Calculated properties

Crystal	Case	Method	Remark	Energy relative to the wurtzite film [meV per formula unit]
planar-constrained hexagonal h-AlN with 16.7% of the cations replaced by Ca and 16.7% by Hf	Al32Ca8Hf8N48 SQS supercell, one configuration, coherent with wurtzite (0001) at +3% biaxial strain	HSE06 on r2SCAN+rVV10 geometries	not checked against measurements	154.9
layered hexagonal (held flat) GaN with Mg on 16.7% of the cation sites and Hf on 16.7% of the cation sites	clamped to the wurtzite phase's (0001) plane at +2% biaxial strain, one quasi-random Ga32Mg8Hf8N48 cell	r2SCAN+rVV10	not checked against measurements	244.9